{"compound": "InPt₂U", "space_group": "No. 139", "system": "+3% equibiaxial strain in (001), other strain components zero", "method": "LDA (VWN)", "total magnetic moment per atom [μB per atom]": 0.00}
{"compound": "CoMo₈", "space_group": "No. 139", "method": "r²SCAN", "total magnetic moment per atom [μB per atom]": 0.30}
{"compound": "PbVO2H", "space_group": "P4/mmm", "method": "GAM", "total magnetic moment per atom [μB per atom]": 0.00}
{"compound": "Fe₂Mn", "space_group": "No. 69", "system": "biaxial ε_∥ = +0.8%, (001) plane", "method": "PBEsol", "total magnetic moment per atom [μB per atom]": 1.67}
{"compound": "Ir₈Fe₃", "space_group": "No. 12", "system": "strained +1.12% in shear between [001] and [010]", "method": "HSE06", "total magnetic moment per atom [μB per atom]": 0.97}
{"compound": "NiFe₃Zr₂", "space_group": "No. 166", "method": "r2SCAN+rVV10", "remark": "not the ground state", "total magnetic moment per atom [μB per atom]": 0.91}
{"compound": "CrAgTe₂", "space_group": "No. 166", "method": "r²SCAN", "total magnetic moment per atom [μB per atom]": 0.75}
{"compound": "Al₄Ni₅Mn", "space_group": "No. 123", "method": "LDA", "total magnetic moment per atom [μB per atom]": 0.40}
{"compound": "IrFeMg", "space_group": "No. 74", "system": "UUDD spin arrangement", "method": "BEEF-vdW", "total magnetic moment per atom [μB per atom]": 0.00}
{"compound": "Mg₃NiMn₂", "space_group": "No. 123", "system": "constrained to the Mn₂NiAl₃ lattice", "method": "vdW-DF-cx", "total magnetic moment per atom [μB per atom]": 0.89}
{"compound": "copper metavanadate (CuV₂O₆)", "space_group": "No. 2", "system": "+2% strain along the [001] axis, no transverse cell relaxation", "method": "HSE06", "total magnetic moment per atom [μB per atom]": 0.11}
{"compound": "SnIn₂MnO₆", "space_group": "No. 146", "system": "biaxial ε_∥ = +3%, (10-10) plane", "method": "r²SCAN", "total magnetic moment per atom [μB per atom]": 0.50}